DFT results

crystal & case & theory & remark & d31 [pm/V] & d32 [pm/V] & d15 [pm/V] & d24 [pm/V] \\
\hline
terbium-doped Hf0.5Zr0.5O2 in the polar Pca2_1 phase, Tb on 12.5% of cation sites with compensating V_O on 3.12% of O sites & no applied stress, random alloy modelled by one Hf14Zr14Tb4O62 SQS, single-domain, axis convention: 1 the longest axis, 3 parallel to P on the fluorite-referenced branch & PBEsol & not checked against measurements & 2.9 & -3.5 & 4.6 & 11.3 \\